First-principles data

amorphous InGaZnO4 quenched at 3 K/ps, O atom (bonded to 1 In, 1 Ga and 1 Zn; 3.06 Å from the defect) at an O vacancy (charge +2; the missing O was bonded to 3 In; nearest metals In at 2.2 Å, In at 2.3 Å, In at 2.4 Å, Zn at 2.8 Å and Ga at 3.4 Å) by DFT (r2SCAN) (remark: not checked against measurements; a learned potential made the glass; includes a lasting rearrangement of the glass; without the cell's charged background, about 0.2 eV higher per unit of positive charge; with the core hole its sign may differ) -> initial-state O 1s binding-energy shift (relative to its element's mean in the defect-free film) -0.14 eV, initial-state O 1s binding-energy shift (relative to the same atom without the defect) 0.15 eV